DFT results

When NpSn₃ (Pm3̄m) is calculated with DFT (r2SCAN), the average Bader charge of Np is 1.22 e and the average Bader charge of Sn is -0.41 e. When V₃S (I4̄2m) is calculated with DFT (r2SCAN), the average Bader charge of V is 0.57 e and the average Bader charge of S is -1.70 e. When ZnNiFe₄O₈ (R3m) is calculated with r2SCAN+U, the average Bader charge of Zn is 1.35 e, the average Bader charge of Ni is 1.34 e, the average Bader charge of Fe is 1.91 e and the average Bader charge of O is -1.29 e. We ran DFT (r2SCAN) on BaAuZnGa₂ (I4̄m2) and found that its average Bader charge of Ba is 1.27 e, its average Bader charge of Au is -0.95 e, its average Bader charge of Zn is -0.08 e and its average Bader charge of Ga is -0.12 e. We ran DFT (r2SCAN) on Eu₂Ta₂O₇Cl₂ (C2/m) and found that its average Bader charge of Eu is 2.11 e, its average Bader charge of Ta is 3.03 e, its average Bader charge of O is -1.26 e and its average Bader charge of Cl is -0.73 e. We ran DFT (r2SCAN) on MgZn₂TeO₆ (C2/c) and found that its average Bader charge of Mg is 1.77 e, its average Bader charge of Zn is 1.35 e, its average Bader charge of Te is 3.40 e and its average Bader charge of O is -1.31 e. We ran DFT (r2SCAN) on FeGeAsO (Pmc2₁) and found that its average Bader charge of Fe is 1.21 e, its average Bader charge of Ge is 0.68 e, its average Bader charge of As is -0.65 e and its average Bader charge of O is -1.25 e. We ran DFT (r2SCAN) on Pt2GaSn (P-6m2) and found that its average Bader charge of Pt is -0.88 e, its average Bader charge of Ga is 0.77 e and its average Bader charge of Sn is 0.99 e. We ran DFT (r2SCAN) on Ca₄YbO(BO₃)₃ (Cm) and found that its average Bader charge of Ca is 1.61 e, its average Bader charge of Yb is 2.19 e, its average Bader charge of B is 2.40 e and its average Bader charge of O is -1.58 e. We ran DFT (r2SCAN) on V₇Rh₆ (R3̄m) and found that its average Bader charge of V is 0.91 e and its average Bader charge of Rh is -1.06 e. We ran r2SCAN+rVV10 on Tl₂HfI₄Cl₂ (C2/m) and found that its average Bader charge of Tl is 0.70 e, its average Bader charge of Hf is 2.23 e, its average Bader charge of I is -0.56 e and its average Bader charge of Cl is -0.69 e. We ran r2SCAN+rVV10 on C6H12N2O2S (P-1) and found that its average Bader charge of C is 0.43 e, its average Bader charge of H is 0.21 e, its average Bader charge of O is -1.17 e, its average Bader charge of N is -1.28 e and its average Bader charge of S is -0.15 e. When Ta₂AlB (P6₃/mmc) is calculated with DFT (r2SCAN), the average Bader charge of Ta is 1.01 e, the average Bader charge of Al is -0.25 e and the average Bader charge of B is -1.77 e. When Zr5Al3S (P63/mcm) is calculated with DFT (r2SCAN), the average Bader charge of Zr is 1.12 e, the average Bader charge of Al is -1.35 e and the average Bader charge of S is -1.52 e. We ran r2SCAN+U on TiNbO₄ (Cmmm) and found that its average Bader charge of Ti is 2.25 e, its average Bader charge of Nb is 2.75 e and its average Bader charge of O is -1.25 e. When Sr₇Nb₆O₂₁ (R3̄) is calculated with DFT (r2SCAN), the average Bader charge of Sr is 1.64 e, the average Bader charge of Nb is 2.71 e and the average Bader charge of O is -1.32 e.